{"compound": "Ta4N5", "space_group": "I4/m", "system": "rhodium interstitial migration", "method": "optB86b-vdW on r2SCAN geometries", "remark": "not checked against measurements", "migration energy along [001] [eV]": 4.48, "upper-bound activation energy for migration in three dimensions [eV]": 4.54, "solution energy at the highest saddle point, relative to bulk Rh [eV]": 7.38}
{"compound": "CuAu-ordered Ga0.5Al0.5As", "space_group": "P-4m2", "system": "nickel at an interstitial site, an ordered alloy", "method": "DD-RSH-CAM", "remark": "a lower state may be missing; less sure for a partly filled d or f shell; this method missed its lab check", "charge-state transition level (2+/1+) referenced to the VBM [eV]": 0.51, "charge-state transition level (2+/1+) under the CBM [eV]": 1.50}
{"compound": "aluminum (111) (clean starting surface, added fluorine coverage 4.8 nm⁻²)", "system": "recoil ejection of AlF from the surface, kick along the outward normal to the group AlF as a whole, which has 3 Al-F bonds to the surface and whose Al lies 1.63 Å below the highest atom, 0.83 nm² cell at 0 K", "method": "PBEsol on r2SCAN geometries", "remark": "the same calculation in r2SCAN missed its lab check on differences between elements' cohesive energies", "energy cost of removing a neutral AlF group with both fragment and surface held rigid [eV]": 6.38}
{"compound": "Ge", "space_group": "Fd-3m", "system": "ordered alloy with S on 1 of 16 Ge sites, neutral Ge15S cell of symmetry F-43m, in shear on (111) along [11-2], other stresses relaxed", "method": "r²SCAN", "remark": "not checked against measurements; earlier instabilities weren't tested", "τ_ideal (true shear stress, first peak) [GPa]": 4.23, "engineering shear strain γ at the ideal shear strength [%]": 28, "change in ideal shear strength relative to the pure host [%]": -31.7}
{"compound": "initially bare amorphous Al2O3 surface at an adsorbed HCl coverage of 7.2 nm⁻²", "system": "1.11 nm² cell", "method": "r2SCAN+rVV10", "remark": "a rebuilt layer, which a real surface needn't reach; one patch of a glass that a learned potential made", "number of cleaved back bonds in the supercell": 16}
{"compound": "rutile GeO2", "space_group": "P42/mnm", "system": "Cu on Ge's site, net spin 2 μB at charge -1 and 1 μB at charge -2", "method": "HISS", "remark": "such values missed their lab check", "PL FWHM (0 K, electron capture, initial charge -1) [eV]": 0.63, "emission bandwidth at 0 K for hole capture by a center of charge -2 [eV]": 0.61}
{"compound": "3C-SiC", "space_group": "F-43m", "system": "B on Si's site next to B on Si's site, 3C polytype, charge 0, Cs symmetry", "method": "RPBE at r2SCAN's lattice", "d_min(B–C) at the defect [angstrom]": 1.610, "⟨d(B–C)⟩ (3 neighbors, defect B with the larger minimum B–C distance) [angstrom]": 1.637}
{"compound": "addition reaction Cu(acac)(g) + NH3(g) → CuH(acac)(NH2)(g)", "system": "acac: acetylacetonate", "method": "transition-state theory with Eckart tunneling on PBE0-D3(BJ)//ωB97X-D3(BJ)", "remark": "the same calculation in ωB97M-V missed its lab check on rates; needs a change of spin, so may be far slower; may be far slower at low pressure; a path in another spin may be far faster", "log₁₀ k_∞ at 100 °C (triplet PES, k_∞ in cm³ molec⁻¹ s⁻¹)": -43.5, "log₁₀ k_∞ at 200 °C (triplet PES, k_∞ in cm³ molec⁻¹ s⁻¹)": -37.0, "log₁₀ k_∞ at 300 °C (triplet PES, k_∞ in cm³ molec⁻¹ s⁻¹)": -32.7, "log₁₀ k_∞ at 400 °C (triplet PES, k_∞ in cm³ molec⁻¹ s⁻¹)": -29.6}
{"compound": "amorphous ternary oxide containing indium and gallium in a mole ratio of 1 to 2", "system": "Ga atom (bonded to 4 O; 2.65 Å from the defect) at interstitial H (charge -1; as a hydroxyl; nearest metals Ga at 2.3 Å, Ga at 2.5 Å, Ga at 2.5 Å, Ga at 2.6 Å and In at 3.0 Å)", "method": "LAK on r2SCAN geometries", "remark": "such values missed their lab check; a learned potential made the glass; metals trap two of the electrons, and in HSE06 such forms are almost never as stable as charge +1; includes a lasting rearrangement of the glass; the sign means little, as η is near 1", "⁷¹Ga quadrupolar coupling constant C_Q [MHz]": -24.7}
{"compound": "amorphous In-Ga-Zn oxide (In:Ga:Zn = 1:3:2)", "system": "O atom (neighbours Ga at 1.94 Å (which has 4 O), Zn at 1.98 Å (4 O), Ga at 1.99 Å (6 O); 2.19 Å from the defect) at an O vacancy (charge 0; the missing O was bonded to 3 Ga; nearest metals Ga at 1.6 Å, Ga at 2.5 Å, Zn at 2.6 Å, Ga at 2.6 Å and Ga at 3.3 Å)", "method": "LAK ΔSCF on r2SCAN geometries", "remark": "not checked against measurements; a learned potential made the glass", "ΔBE(O 1s) relative to the O mean in the defect-free film [eV]": -0.12}
{"compound": "tungsten carbide (WC)", "space_group": "P-6m2", "system": "WC-type structure, in biaxial tension in (11-20), equal strains in the plane, free along its normal", "method": "r²SCAN", "remark": "past the first instability in r2SCAN", "tension-positive in-plane direct stress along [0001] at the highest stress reached [GPa]": 80.0, "normal stress σ acting in the plane at 90° to [0001], at the highest point of the stress-strain curve (σ > 0 in tension) [GPa]": 58.0, "shortest W–C bond length at peak stress among bonds present in the unstrained crystal [angstrom]": 2.29, "longest W-C distance at maximum stress among pairs that are neighbours in the undeformed lattice [angstrom]": 2.61}
{"compound": "Al8SbAs7", "space_group": "F-43m", "system": "interstitial Ti, an ordered alloy, with the pure elements as reservoirs", "method": "r2SCAN with HSE06 band edges", "remark": "a lower state may be missing; not checked against measurements", "formation energy with the Fermi level at midgap [eV]": 1.01, "thermodynamically stable charge state at E_F = E_VBM + E_g/2 [e]": 1}